| formula | space group | system | theory | remark | result |
|---|---|---|---|---|---|
| monoclinic Mg5ZnO6 | C2/m | (100) surface, slab thickness = 12.7 Å | PET-OMAD-S (machine-learned potential) | - | specific surface energy 0.9 J m-2 |
| NbSiC2 | P63mc | (11-20) surface, 4.8 Å film | DFT-PBE | - | average DOS within approximately ±0.2 eV of the Fermi level 0.230 states/eV per atom |
| triclinic ReSSe | P-1 | nanosheet, 2L | HSE06@PBE | - | E_vac − E_VBM 5.5 eV |
| orthorhombic ZrTiO4 | Pmn21 | (100) surface, slab thickness = 7.8 Å | rigid-ion Morse (force field) | - | specific surface energy 0.9 J m-2 |
| orthorhombic Ni2GeSi | Pmn21 | (010) surface, slab thickness = 5.3 Å | DFT (LDA) | - | WF 4.7 eV |
| rhombohedral HgZn4Se3Te2 | R3m | - | Stillinger-Weber (force field) | - | mean atomic volume 26 Å³ per atom |
| orthorhombic Cd2Hg2Zn4P4Br3Cl | Fmm2 | - | PET-OMAD-S (machine-learned potential) | - | mean atomic volume 25 Å³ per atom |
| C15 ZrMo2 | Fd-3m | Y-for-Zr substitution (Y_{Zr}), 1 in every 8 substituted | SCAN | - | average DOS within approximately ±0.4 eV of the Fermi level 0.628 states/eV per atom |
| orthorhombic CoPtPdNi | Pmmm | Al-for-Ni substitution (Al_{Ni}), doped with 25% aluminum | optB86b-vdW | - | average DOS within approximately ±0.4 eV of the Fermi level 1.340 states/eV per atom; near-EF spin polarization -64.78 %; total spin magnetic moment of the cell 11.93 Bohr magnetons; maximum local spin moment 1.902 Bohr magnetons |
| rhombohedral Fe4CoNi2 | R-3m | (0001) surface, slab thickness = 11.5 Å | MEAM (force field) | - | specific surface energy 2.4 J m-2 |
| orthorhombic LiBC5 | Amm2 | (010) surface, slab thickness = 11.5 Å | PBEsol+D3(BJ) | - | CBM depth below vacuum 4.8 eV |
| tetragonal Sc2Hf2CuAg3 | I4mm | - | rev-vdW-DF2 | - | calculated bandgap energy 0.0 eV |
| rock salt InN | - | (001) surface, slab thickness = 11.8 Å | PW91 | - | average DOS within approximately ±0.2 eV of the Fermi level 0.091 states/eV per atom |
| cubic AgSn2 | Fm-3m | Ga-for-Sn substitution (Ga_{Sn}), 1 in every 16 substituted | rev-vdW-DF2 | doubtful | average DOS within approximately ±0.4 eV of the Fermi level 0.478 states/eV per atom |
| zinc blende AlP | F-43m | (110) surface, slab thickness = 7.7 Å | rSCAN | - | CBM depth below vacuum 4.4 eV |
| Ga2AlInO6 | R3 | - | DFT-r2SCAN | - | mean atomic volume 10 Å³ per atom |